Calculated properties

Au on Si's site near the interface of SiO2 on Si0.75Ge0.25(001) strained to Si (3.6 Å into the Si0.75Ge0.25 from interface 1) was studied in r2SCAN (remark: one site in one model; shallow levels aren't counted), where its stable charge with the Fermi level at the VBM of Si0.75Ge0.25 equals 0.00 e and its stable charge with the Fermi level at the CBM of Si0.75Ge0.25 equals -1 e. The N_P-V_Ga complex in cubic GaP (charge -2, spin 1/2, about C1 symmetry, nucleus: P with 4 Ga at 2.36 to 2.41 Å, 3.96 Å from the atom with the most spin) was studied in DD-PBE0 on HSE06 geometries (remark: the isotropic part lacks core polarization), where its isotropic ³¹P hyperfine coupling a equals 34.8 MHz and its axial ³¹P hyperfine coupling b (A∥ = a + 2b) equals 15.9 MHz. Within DD-RSH-CAM, the Ru_i defect in rhombohedral Bi2Te3 is found to have a distance from the Ru atom to its nearest neighbour, Te (charge +2) of 2.73 Å, a distance from the Ru atom to its nearest neighbour, Te (charge +1) of 2.84 Å and a distance from the Ru atom to its nearest neighbour, Te (charge 0) of 2.83 Å. Within PBEsol, in-plane S diffusion at the Cu(111)/TiN(111) coincidence interface (N-terminated TiN) (4:3 coincidence cell, rotation angle 30°, TiN strained by -2.4% and -2.4%) (remark: the same calculation in r2SCAN missed its lab check; an idealized interface) is found to have a migration barrier of the pair of substitutional S and a vacancy on Cu sites (along [-101]) of 0.88 eV and a migration barrier of the pair of substitutional S and a vacancy on Cu sites (along [1-21]) of 0.88 eV.